Simulation summary

Within DFT (r2SCAN), a (010) slab of ordered In0.5Al0.5P0.25Sb0.75 (space group No. 8) (film thickness 10.9 Å) is found to have a specific surface energy of 0.6 J m-2.
Within HISS, a (11-20) slab of CoNiCu2 (space group No. 166) (film thickness 3.7 Å) (remark: doubtful: the cells may be in different spin or electronic states, so their differences needn't come from the stated change) is found to have a WF of 4.2 eV.
Within hybrid DFT (HSE06), a (110) slab of Pd2Ag2Al (space group No. 139) (film thickness 8.2 Å) is found to have a WF of 4.4 eV.
A (100) slab of SrMnIrP2 (space group No. 119) (film thickness 3.9 Å) was studied in DFT (r2SCAN), where its WF equals 4.5 eV.
Pb substituting for Al in Sc4InAlN6 (space group P2/m) (1 in 4) was studied in DFT-PBEsol, where its computed largest spacing between adjacent energy levels near the Fermi level equals 0.807 eV and its computed HOMO-LUMO gap equals 0.000 eV.
Within r2SCAN+D3(BJ), a neutral Mo vacancy (next to 4 S and 2 Se) in ordered W0.25Mo0.75S0.75Se1.25 (space group No. 8) (24-atom cell, μi = μi(pure element)) is found to have a defect formation enthalpy ΔHf of 5.9 eV.
Cu4Al3GaSe2Te6 (space group P1) was studied in MACE-MPA-0 (machine-learned potential), where its volume equals 27 Å3/atom.
Within hybrid DFT (HSE06), a (001) slab of PdAu4Ag4 (space group No. 139) (film thickness 4.0 Å) (remark: doubtful: the k-mesh, or the interpolation on it, may be too coarse) is found to have a density of states within about 0.2 eV of the Fermi energy of 0.282 states/eV per atom.
The (11-20) surface of RhCoPt2 (space group R-3m) (6.7 Å film) was studied in hybrid DFT (HSE06), where its net spin moment equals 1.1 μB/atom.
The (001) surface of ZrPtGe (space group Pnma) (3.8 Å film) was studied in hybrid DFT (HSE06), where its WF equals 3.7 eV.
Ga at the B position in TaAlB (space group No. 15) (sublattice concentration 1/10) was studied in MS0, where its density of states within about 0.4 eV of the Fermi energy equals 0.343 states/eV per atom.
Within PET-OMAD-S (machine-learned potential), ordered MgZr0.5Ti0.5 (space group No. 99) (remark: without LO-TO splitting) is found to have a highest phonon wavenumber at q = 0 (without LO–TO splitting) of 246 cm^-1.
Within DFT-PBEsol, a neutral Fe vacancy (next to 8 Fe) in Fe6Co (space group No. 166) (28 atoms per supercell) is found to have a mean outward NN displacement Δr around the defect of -0.074 Å and a max. displacement of host atoms of 0.090 Å.
Within DSH, a neutral F vacancy (site 5 of 6) in BaVSnF6 (space group No. 1) (27 atoms per supercell) (remark: doubtful: the run may have ended in a false, metastable or unconverged electronic or spin state) is found to have a computed largest spacing between adjacent energy levels near the Fermi level of 1.656 eV, a computed HOMO-LUMO gap of 1.656 eV, a cell spin magnetic moment of 10 μ_B and a maximum local spin moment of 2.359 μ_B.
Within r2SCAN+rVV10, a (100) slab of VFePtPd (space group No. 119) (film thickness 5.6 Å) (remark: doubtful) is found to have a density of states within about 0.2 eV of the Fermi energy of 0.934 states/eV per atom, a spin polarisation in the vicinity of the Fermi level of -17.22 % and a maximum local spin moment of 3.287 μ_B.
Within r2SCAN+SOC, a (110) slab of RuIr5Ga4 (space group No. 123) (film thickness 8.0 Å) is found to have a WF of 5.0 eV.